{"compound": "monoclinic HfO2", "space_group": "P21/c", "system": "S on O's site next to Ta on Hf's site, charge +1, on the O site with 3 Hf at 2.04 to 2.14 Å", "method": "r2SCAN", "Q_O (Bader, single atom at r = 3.1 Å from the defect centre) [e]": -1.31, "Q_Hf (Bader, single atom at r = 3.3 Å from the defect centre) [e]": 2.66, "Q_Hf (Bader, single atom at r = 3.4 Å from the defect centre) [e]": 2.56, "average Bader charge of 3 O atoms 3.4 Å from the defect center [e]": -1.35, "average Bader charge of 2 O atoms 3.8 Å from the defect center [e]": -1.29, "Q_Hf (Bader, single atom at r = 4.3 Å from the defect centre) [e]": 2.66}
{"compound": "HfZrO4", "space_group": "Pc", "system": "Ta on Hf's site next to interstitial O, polar orthorhombic phase, Hf and Zr in alternate (001) planes, charge -1", "method": "r2SCAN", "remark": "such values missed their lab check", "initial-state ΔBE(O 1s) vs. defect-free crystal (single atom at r = 5.3 Å from defect center) [eV]": -0.29, "initial-state ΔBE(O 1s) vs. defect-free crystal (single atom at r = 6.0 Å from defect center) [eV]": -0.24}
{"compound": "m-ZrO₂", "system": "carbon-aluminum pair (CO–AlZr), charge +2, spin 1/2, on the O site with 3 Zr at a mean 2.09 Å, about C1 symmetry, nucleus: Zr with 6 O at 2.02 to 2.29 Å and 1 C at 2.63 Å, 2.63 Å from the atom with the most spin", "method": "HSE06", "⁹¹Zr quadrupole coupling constant C_Q [MHz]": 51.9, "quadrupolar asymmetry parameter η_Q": 0.31, "site spin magnetisation (Voronoi-cell integration) [electrons]": 0.119, "atomic s spin population ρ_s (PAW sphere) [electrons]": 0.008, "p-projected spin magnetization within the atom's PAW sphere [electrons]": 0.003, "integrated d spin density inside the atomic PAW sphere [electrons]": 0.069}
{"compound": "TiSi₂(001) (Strukturbericht C54, clean surface)", "system": "C atom (bonded to 2 H, N and C; one of 4 alike) of intact adsorbed Hf(NEtMe)4, coverage 0.64 per nm²", "method": "r2SCAN on r2SCAN+rVV10 geometries", "remark": "the thin slab distorts; the surface is metastable, as it has a lower form; the hole is probably overscreened in this small cell; a charge-transfer final state, so the main line may lie higher", "Q_Bader of C (final state, incl. core-hole charge) [e]": -0.71, "Bader electrons gained by the adsorbate upon core-hole creation (overestimates the charge transfer)": 0.58}
{"compound": "TiN(001)/monoclinic HfO₂(010)/TiN(001) capacitor with excess oxygen (7.5 atoms/nm²)", "system": "O atom (bonded to 2 Ti at 1.92 to 2.11 Å and 1 Hf at 2.07 Å; 2.9 Å from the defect's centre; 1.8 Å into the monoclinic HfO2(010) from the electrode's outer plane) at N on O's site (1.5 Å into the monoclinic HfO2(010) from the electrode's outer plane) in a stack", "method": "LAK ΔSCF on r2SCAN geometries", "remark": "atoms' shifts narrowly missed their lab check; one small model of the interface; includes a wider rearrangement of the stack; the oxide's binding energies are probably too high", "O 1s XPS peak position in binding energy (E_F = 0, calibrated to one measured peak) [eV]": 529.40}
{"compound": "Cl-doped anatase TiO₂ (I41/amd) with 1.56% of the O sites substituted (9.1×10²⁰ cm⁻³)", "system": "periodic array of neutral dopants, at the undoped r2SCAN lattice, site symmetry m, no spin-orbit coupling", "method": "TASK on r2SCAN geometries", "remark": "not checked against measurements; another form is close in energy, and other methods may prefer it", "E_F − E_C (undoped host with the same number of electrons in jellium) [eV]": 0.303}
{"compound": "dissociation of adsorbed HCOOH into adsorbed COOH and H on CO-precovered Mo(321) (9.0 CO per nm²)", "system": "1.11 nm² cell", "method": "optB88-vdW//rev-vdW-DF2", "remark": "the same calculation in rev-vdW-DF2 missed its lab check on clean surfaces' barriers; the layer has a lower arrangement that the search missed; the layer rearranges into a higher form than its reference, and a lower one may exist; the search may have missed a lower arrangement of the layer", "ΔΔE_TS (covered − clean, each vs. gas phase) [eV]": 0.70}
{"compound": "SiH₃⁺ + Mn(CO)₄ + 2e⁻ fragmentation channel of gas-phase Mn(SiH₃)(CO)₄ under electron impact", "method": "ωB97M-V//ωB97X-D3(BJ)", "remark": "not checked against measurements; a ground state's spin is unsure", "thermochemical reaction threshold ΔE(0 K) [eV]": 10.64}
{"compound": "P63mc 4H-SiC with 1.56% substitution of C by S (7.6×10²⁰ cm⁻³)", "system": "periodic array of neutral dopants, site beside 4 Si (hexagonal), at the undoped r2SCAN lattice, site symmetry m, no spin-orbit coupling", "method": "LAK on r2SCAN geometries", "remark": "not checked against measurements; another form is close in energy, and other methods may prefer it; one dopant per cell can't show mixed charge states", "number of free charge carriers in the host bands per impurity atom": 0.00}
{"compound": "Mn substituting for Si at the coincidence interface of Si-terminated CoSi2(111) with N-terminated wurtzite AlN(000-1)", "system": "one solute atom per 1.10 nm², matched at 9:13 surface cells, rotated by 13.9°, AlN strained by 0.7% and 0.7%", "method": "RPBE", "remark": "the same calculation in r2SCAN missed its lab check; an idealized interface, with no sites tried inside the AlN; the conductor would break within itself first", "Rice-Wang ΔW_sep per solute, solute retained on the cleaved CoSi₂ surface (< 0 embrittling) [eV]": -0.07}
{"compound": "RhAl", "space_group": "#221", "system": "vacancy-assisted cobalt migration, on Al's site, paired with a vacancy of Al", "method": "PBEsol on r2SCAN geometries", "remark": "not checked against measurements; activation energies built on it missed their lab check", "activation energy for migration in three dimensions [eV]": 2.63, "E_saddle,max (solute hops) − E_min (solute–vacancy pair) [eV]": 2.63}
{"compound": "reactant-complex minimum on the gas-phase potential energy surface for the oxidative addition RhCl(PF₃) + H₂S → RhH(SH)Cl(PF₃)", "system": "triplet", "method": "ωB97X-D3(BJ)", "S–H separation for the bond that undergoes scission in the reaction [Å]": 1.34, "Mayer bond order of the reaction's scissile S–H bond": 0.95, "r(Rh–S) for the bond made in the reaction [Å]": 2.51, "Mayer bond order of the new Rh–S bond made by the reaction": 0.51, "r(Rh–H) for the bond made in the reaction [Å]": 2.93, "Mayer bond order of the new Rh–H bond made by the reaction": 0.00}
{"compound": "OH-terminated α-Al₂O₃(0001) with 15.3 bridging OH nm⁻²", "system": "band of the O-H stretch of hydrogen-bonded OH bonded to two Al (the lower in wavenumber of 2 such; one mode per cell) at the reacting site before the step O-H* + O-HfCl3* → (O)2HfCl2* + HCl (earlier: HfCl4 binds at O-H and loses Cl as HCl), 1.4 nm² cell", "method": "PBEsol", "avg. bond length (stretching bonds) [Å]": 0.988}
{"compound": "beta-Ga2O3", "space_group": "C2/m", "system": "C on O's site next to Mg on Ga's site, charge 0, spin 1/2, on the O site with 3 Ga at a mean 1.91 Å and the Ga site with 6 O at a mean 2.00 Å, about C1 symmetry, nucleus: Mg with 5 O at 1.98 to 2.10 Å, part of the defect, 2.74 Å from the atom with the most spin", "method": "PBEsol on HSE06 geometries", "remark": "the isotropic part lacks core polarization", "A_iso(²⁵Mg) [MHz]": -4.44, "anisotropic ²⁵Mg hyperfine coupling constant b (A∥ = a + 2b) [MHz]": -0.68}
{"compound": "reaction Ir(MeCp)(chd)* → Ir(MeCp)* + chd* on Ir(211) precovered with 1.6 (MeCp) per nm²", "system": "1.82 nm² cell, chd: 1,3-cyclohexadiene", "method": "rev-vdW-DF2", "length of the breaking Ir-C bond in the transition state [Å]": 2.95, "magnitude of the TS imaginary frequency with the slab atoms held fixed [cm^-1]": 64, "transition-state net Bader charge of the adsorbate [e]": -0.38, "zero-point energy correction to the forward activation energy [eV]": -0.06}
{"compound": "near-interface indium dangling bond (backed by two phosphorus atoms and one oxygen atom) in a stack of HfO₂ on indium-terminated InP(001)", "system": "1.0 Å into the InP from interface 2, the lower cation-terminated (001) face of InP against HfO2", "method": "HSE06", "remark": "one site in one model", "total spin magnetization in charge state +1 [μB]": 0.00, "length of the shortest bond formed by the In atom, with O, charge state +1 [Å]": 2.111, "IAO charge of the In atom, charge state +1 [e]": 0.76}